1. Sr2Zn4InAl3 (C222, #21), Li-for-Zn substitution (site 2 of 3), sublattice concentration 1/12: vdW-DF-cx D(E) averaged from about 0.4 eV below to about 0.4 eV above E_F 0.403 states/eV per atom